Calculated properties

[PBEsol on HSE06 geometries] α-Al2O3 in R-3c, Cl on O's site next to Cl on O's site, charge +1, spin 1/2, about C1 symmetry, nucleus: O with 4 Al at 1.80 to 2.01 Å, 1.8 Å from the atom with the most spin (remark: this charge is never the stable one; the sign means little, as η is near 1): quadrupole coupling eQVzz/h of ¹⁷O = -1.53 MHz
[r2SCAN on HSE06 geometries] m-hafnia, Ta at the Hf position adjacent to S at the O position, charge -1, spin 1, on the O site with 3 Hf at a mean 2.08 Å, about C1 symmetry, nucleus: O with 3 Hf at 2.13 to 2.18 Å and 1 Ta at 2.19 Å, 2.19 Å from the atom with the most spin: quadrupole coupling eQVzz/h of ¹⁷O = 0.60 MHz, net spin on the atom (in its Voronoi cell) = 0.081 electrons
[r2SCAN on HSE06 geometries] monoclinic zirconium dioxide, Hf at the Zr position adjacent to Ge at the Zr position, charge -1, spin 1/2, about C1 symmetry, nucleus: O with 3 Zr at 2.08 to 2.19 Å, 2.57 Å from the atom with the most spin (remark: this charge is never the stable one): quadrupole coupling eQVzz/h of ¹⁷O = -1.22 MHz, net spin on the atom (in its Voronoi cell) = 0.041 electrons